| crystal | space group | method | volume [Å³/atom] |
|---|---|---|---|
| Ga4BaC5 | P2_1/m | r2SCAN+rVV10 | 15.8 |